formula & symmetry & functional & relative increase in electrical resistivity with temperature at room temperature [% per K] & volume resistivity at 77 K [micro-ohm cm] & 300 K resistivity of a 8 nm line along the most conductive of the three axes [micro-ohm cm] & current-weighted MFP at room temperature [nm] & Drude relaxation time at room temperature [fs] & electronic part of the thermal conductivity at room temperature derived from the electrical resistivity via the W–F law [W/m-K] \\
\hline
Sc2Ru12P7 & P-6 & r2SCAN meta-GGA & 0.39 & 12 & 58 & 3.1 & 12 & 7.3 \\
orthorhombic platinum monogermanide & - & PBEsol+SOC & 0.35 & 5.4 & 42 & 7.9 & 11 & 28 \\
TaW3 & Immm & r2SCAN meta-GGA & 0.37 & 0.58 & 17 & 28 & 27 & 170 \\
CuInSn & F-43m & PBEsol+SOC & 0.35 & 1.5 & 16 & 14 & 11 & 95 \\